DFT results

At the r2SCAN shifted to the HSE06 gap level, IKO₃ (R3c, No. 161) shows a refractive index at long wavelengths of 1.87, an electronic permittivity of 3.48, a refractive index at 589 nm of 1.92, a birefringence at long wavelengths of 0.189, a birefringence at 589 nm of 0.214 and a Abbe number of 23. In experiments on IKO3 (monoclinic), the refractive index is 1.828 (single crystal, at 589 nm, middle principal value).